Calculated properties

| compound | symmetry | system | theory | remark | result |
|---|---|---|---|---|---|
| ordered PbSi0.6Ge0.4 | No. 8 | - | r2SCAN+rVV10 | - | density of states within about 0.2 eV of the Fermi level 0.260 states/eV per atom |
| intermetallic Ti3NbFe2 | No. 123 | - | SevenNet-0 (machine-learned potential) | without LO-TO splitting | top optical phonon 277 cm-1 |
| intermetallic PdHgIn4 | No. 123 | - | DFT (r2SCAN) | - | elastic constant C33 69.49 GPa; elastic constant C44 25.32 GPa; Poisson's ratio (Hill average) 0.340; longitudinal speed of sound in a polycrystal 3.129 km/s; transverse speed of sound in a polycrystal 1.542 km/s; elastic Debye temperature 178.0 K |
| Sn3Zn3Se5Te | No. 99 | - | hybrid DFT (HSE06) | doubtful: it includes the strain energy of another functional's geometry | energy of formation -0.39 eV/atom |
| intermetallic CaTiIrAl | No. 129 | - | DFT (r2SCAN) | - | lattice constant a 4.628 Å; lattice constant c 6.474 Å; density 7.356 g/cm³; mean distance to the nearest neighbour 2.750 Å; shortest distance from Ti to its first shell of neighbours 2.717 Å; longest distance from Ti to its first shell of neighbours 2.867 Å |
| LaCu3O4 (lanthanum copper oxide) | No. 223 | - | mBEEF | - | density of states within about 0.4 eV of the Fermi level 0.407 states/eV per atom |
| ordered SnS0.6Te0.4 | No. 71 | - | PET-MAD-S 1.6 (machine-learned potential) | - | energy of formation -0.33 eV/atom |
| RbCaSbBr6 | No. 162 | - | PET-OMat-S (machine-learned potential) | - | volume 39.7 Å³/atom |
| LiHf2N3 (lithium hafnium nitride) | No. 164 | - | hybrid DFT (HSE06) | - | calculated smallest direct gap 3.803 eV; hole mass (harmonic mean over directions) 0.720 m_e |
| Ba2MgSe2F2 | No. 115 | keeping the Ba2CdSe2F2 lattice | DFT (r2SCAN) | - | elastic constant C33 58.47 GPa; elastic constant C44 30.02 GPa; Poisson's ratio (Hill average) 0.269; longitudinal speed of sound in a polycrystal 4.061 km/s; transverse speed of sound in a polycrystal 2.284 km/s; elastic Debye temperature 258.4 K |
| intermetallic Co5CuAl6 | No. 65 | - | DFT (PBEsol) | - | net moment 0.05 μB/atom |
| B5AlSb3As3 | P3m1 | - | DFT (PBEsol) | doubtful: the cell is unstable against strain in DFT | elastic constant C11 160.3 GPa; elastic constant C12 35.60 GPa; elastic constant C13 91.46 GPa; elastic constant C33 178.7 GPa; elastic constant C44 -27.54 GPa |
| Sn2MnTe4 (tin manganese telluride) | No. 12 | 120° spin-spiral state | DFT (PBEsol) | - | density of states within about 0.4 eV of the Fermi level 0.450 states/eV per atom; largest spin moment on one atom 3.528 μB; energy relative to the parallel start -12.55 meV per Mn atom |
| Ga2AlP3 (gallium aluminum phosphide) | No. 8 | (010) biaxial strain, ε∥ = +2%, ε⊥ = 0 | GFN1-xTB (tight binding) | - | energy relative to the unstrained cell 8.853 meV/atom; mean in-plane stress, positive in tension 3.070 GPa |
| intermetallic Mo2RhNi | No. 59 | +1.5% biaxial strain parallel to (001) | DFT (PBEsol) | - | volume 13.8 Å³/atom |
| intermetallic TaRhCoPt | No. 47 | ε_[001] = -1%, uniaxial | DFT (PBEsol) | - | density of states within about 0.2 eV of the Fermi level 0.528 states/eV per atom; mean Fermi velocity 3.282 10⁵ m/s; spin polarisation near the Fermi level -20.50 %; largest spin moment on one atom 0.655 μB; magnetocrystalline anisotropy (positive for an easy axis) 0.002 meV/atom; magnetocrystalline anisotropy per volume (positive for an easy axis) 0.021 MJ/m³ |
| intermetallic Ca2PtNi3 | No. 166 | - | MACE-MPA-0 (machine-learned potential) | - | shear modulus (Hill average) 47.25 GPa; Young's modulus (Hill average) 121.5 GPa; elastic constant C11 159.3 GPa; elastic constant C12 59.85 GPa; elastic constant C13 63.83 GPa; elastic constant C33 154.5 GPa |
| Rb2LiCrI6 | P-3m1 | -1.5% biaxial strain in the (0001) plane | DFT (r2SCAN) | - | net moment 0.30 μB/atom |
| intermetallic Hf5Mn4Cu | No. 123 | - | DFT (r2SCAN) | - | net moment 0.54 μB/atom |
| Cs2InBiBr6 (cesium indium bismuth bromide) | No. 225 | +1% biaxial strain parallel to (001) | TPSS | - | calculated smallest direct gap 1.080 eV |
| Sc5SiSe4S | C2/m | -1% biaxial strain in the (001) plane | DFT (PBEsol) | - | density of states within about 0.4 eV of the Fermi level 0.229 states/eV per atom; energy relative to the unstrained cell 2.383 meV/atom; mean in-plane stress, positive in tension -1.798 GPa |
| Hf2Nb3MoN6 (hafnium niobium molybdenum nitride) | No. 38 | - | r2SCAN+SOC | - | density of states within about 0.4 eV of the Fermi level 0.326 states/eV per atom |
| CFN | No. 107 | - | optB88-vdW | doubtful | hole mass (harmonic mean over directions) 3.729 m_e |
| V3Mo3Sb2 (vanadium molybdenum antimonide) | No. 155 | - | SevenNet-l3i5 (machine-learned potential) | - | bulk modulus 189 GPa |
| ordered Al0.8Ga0.2As | No. 82 | - | PBE0 | - | calculated smallest direct gap 3.174 eV |
| Li3CeSb2 (lithium cerium antimonide) | No. 164 | +3.6% shear, axes [11-20] and [1-100] | hybrid DFT (HSE06) | - | net moment 0.17 μB/atom |
| HgZn4SeTe4 | Cm | at 6 GPa | DFT (PBEsol) | - | mean electron mass 0.08 m_e |
| HfZr2GeS8 | C222 | - | HSEsol | - | calculated smallest direct gap 1.225 eV |
| intermetallic NbRu5Al4 | No. 123 | P = 5 GPa | hybrid DFT (HSE06) | - | density of states within about 0.2 eV of the Fermi level 0.329 states/eV per atom |
| BaSrMnO4 (barium strontium manganese oxide) | No. 107 | - | hybrid DFT (HSE06) | - | energy of formation -2.41 eV/atom |
| intermetallic VNi2Ga | No. 123 | - | DFT (PBEsol) | - | elastic Debye temperature 439.7 K |
| Ca4Bi4O8IBr3 | Cm | - | DFT (r2SCAN) | - | shortest distance from Ca to its first shell of neighbours 2.321 Å; longest distance from Ca to its first shell of neighbours 2.340 Å |